First-principles data

formula & case & functional & remark & initial-state ΔBE(O 1s) vs. the O mean in the defect-free film [eV] & initial-state O 1s core-level binding energy shift relative to the same atom in the defect-free structure [eV] \\
\hline
InGaZnO$_4$ (amorphous, low density, 5.53 g/cm³) & O atom (bonded to 1 In and 2 Ga; 2.78 Å from the defect) at an O vacancy holding two H (charge 0; as two H on metals; the missing O was bonded to 3 In and 1 Ga; nearest metals Ga at 1.9 Å, In at 2.3 Å, In at 2.4 Å, In at 2.8 Å and In at 3.6 Å) & r²SCAN & not checked against measurements; a learned potential made the glass; includes a lasting rearrangement of the glass; with the core hole its sign may differ & 0.45 & -0.15 \\
amorphous oxide with a metal composition of In:Ga:Zn = 1:1:2 & O atom (bonded to 2 In, 1 Ga and 1 Zn; 3.45 Å from the defect) at an O vacancy (charge 0; the missing O was bonded to 2 In and 2 Zn; nearest metals Zn at 1.7 Å, In at 1.8 Å, In at 2.5 Å, Zn at 2.6 Å and Zn at 3.5 Å) & r²SCAN & not checked against measurements; a learned potential made the glass; with the core hole its sign may differ & 0.04 & -0.15 \\